According to r2SCAN+rVV10, the band of the O-H stretch of hydrogen-bonded OH bonded to two Hf (one mode per cell) at the reacting site before the step O-H* + Ru(EtCp)(dmpd) → O-Ru(EtCp)* + Hdmpd (dmpd = 2,4-dimethylpentadienyl) on hydroxyl-terminated monoclinic HfO$_{2}$(-111) with 2.3 terminal and 2.3 bridged OH per nm² (simulation cell of 1.3 nm²) has a mean bond distance of the stretching bonds of 0.997 angstrom, a Cartesian IFC between the bonded atoms in the bond direction of 34.0 eV/Å² and a H···O H-bond distance of 1.73 angstrom.

According to rev-vdW-DF2, the band of the Si-O stretch of OH bonded to Si (mixed with the Si-O stretch of O bonded to Hf and Si; the higher in wavenumber of 2 such; one mode per cell) at the reacting site after the step O-H* + O-HfBr3* → (O)2HfBr2* + HBr (earlier: HfBr4 binds at O-H and loses Br as HBr) on amorphous SiO$_{2}$ surface carrying 4.1 × 10¹⁴ OH/cm² (simulation cell of 1.5 nm²) (remark: one small patch, and a learned potential made the glass; the product may have lower forms) has a mean bond distance of the stretching bonds of 1.617 angstrom.

At the PBEsol level, the band of the symmetric Ru-C stretch of CH bonded to two C and Ru (mixed with the motion of the slab's own bonds; one mode per cell) at the reacting site after the step Si-H* + Ru(EtCp)(dmpd) → Si-Ru(EtCp)* + Hdmpd (dmpd = 2,4-dimethylpentadienyl) on H-passivated Si(100)-2×1 surface made up of H–Si–Si–H dimers (simulation cell of 1.2 nm²) (remark: the product may have lower forms) shows a mean bond distance of the stretching bonds of 2.127 angstrom.

According to r2SCAN+rVV10, the band of the W-C stretch of C bonded to O and W (mixed with the skeletal bend at C bonded to O and Ru; 2 modes per cell) at the reacting site after the step W(CO)5* → W(CO)4* + CO* (earlier: W(CO)6 dissociates at its bond to CO) on clean Ru(0001) surface (simulation cell of 1.0 nm²) (remark: the product may have lower forms) has a mean bond distance of the stretching bonds of 2.028 angstrom, a Cartesian IFC between the bonded atoms in the bond direction of 9.7 eV/Å² and an assigned motion's contribution to the vibrational band of 53 %.

According to PBEsol, the band of the O-H stretch of hydrogen-bonded OH bonded to two Al (the lower in wavenumber of 2 such; 2 modes per cell) at the reacting site before the step O-SiMe3* + TiCl4 → O-TiCl3* + SiMe3Cl (earlier: SiMe3(NMe2) binds at O-H and loses NMe2 as HNMe2) on hydroxylated α-Al2O3(0001), with 15.3 bridging OH per nm² (1.4 nm² cell) has a mean bond distance of the stretching bonds of 0.988 angstrom.

At the rev-vdW-DF2 level, the band of the symmetric Mo-C stretch of C bonded to three Mo and O (one mode per cell) at the reacting site after the step CoCp(CO)2 → Co(C5H5)(CO)* + CO* on bare Mo(110) (1.1 nm² cell) (remark: the product may have lower forms) shows a mean bond distance of the stretching bonds of 2.092 angstrom.

According to PBEsol, the band of the symmetric La-F stretch of F bonded to two La (mixed with the antisymmetric La-F stretch of F bonded to four La; antisymmetric La-F stretch of F bonded to three La; one mode per cell) on fluorinated hexagonal La2O3(0001), with 15.0 F per nm² (simulation cell of 1.2 nm²) (remark: one of several forms of this termination) has a mean bond distance of the stretching bonds of 2.310 angstrom.

According to PBEsol, the band of the symmetric Ni-Mo stretch of Mo bonded to Cl, three Ni and two O (mixed with the motion of the slab's own bonds; one mode per cell) at the reacting site after the step MoO2Cl2 → MoO2Cl* + Cl* on clean Ni(111) surface (simulation cell of 0.8 nm²) (remark: the product may have lower forms) has a mean bond distance of the stretching bonds of 2.361 angstrom.

At the rev-vdW-DF2 level, the band of the symmetric Ru-O stretch of O bonded to Ir and Ru (one mode per cell) at the reacting site after the step RuO4 → RuO3* + O* on clean Ir(111) surface (simulation cell of 1.0 nm²) (remark: the product may have lower forms) shows a mean bond distance of the stretching bonds of 1.822 angstrom.

According to r2SCAN+rVV10, the band of the N-H stretch of hydrogen-bonded NH2 bonded to Ga (one mode per cell) at the reacting site after the step N-H* + SiMe3(NMe2) → N-SiMe3* + HNMe2 on (NH$_{2}$ + H)/GaN(10-10) at full coverage (one NH$_{2}$ atop each surface Ga, one H atop each surface N) (simulation cell of 1.0 nm²) (remark: the product may have lower forms) has a mean bond distance of the stretching bonds of 1.021 angstrom, a Cartesian IFC between the bonded atoms in the bond direction of 38.6 eV/Å² and a H···N H-bond distance of 2.19 angstrom.

According to r2SCAN+rVV10, the band of the antisymmetric Hf-N stretch of NH2 bonded to Hf (mixed with the rock of NH2 bonded to Hf; the lower in wavenumber of 2 such; one mode per cell) at the reacting site after the step N-H* + N-Hf(NH2)3* → (N)2Hf(NH2)2* + NH3 (earlier: HfCl4 binds at N-H and loses Cl as HCl, then NH3 replaces the grafted group's Cl with NH2, releasing HCl (three times)) on β-Si$_{3}$N$_{4}$(0001) functionalized with NH$_{2}$ at 6.0/nm² and NH at 6.0/nm² (simulation cell of 1.5 nm²) (remark: the product may have lower forms) has a mean bond distance of the stretching bonds of 2.098 angstrom, a Cartesian IFC between the bonded atoms in the bond direction of 13.1 eV/Å² and an assigned motion's contribution to the vibrational band of 51 %.

At the rev-vdW-DF2 level, the band of the Si-H stretch of SiH bonded to three Si (one mode per cell) at the reacting site before the step H* + H* → H2(g) (at the two atoms of one dimer (Si-H and Si-H)) on otherwise clean Si0.75Ge0.25(001)-2×1 (simulation cell of 2.4 nm²) shows a mean bond distance of the stretching bonds of 1.503 angstrom.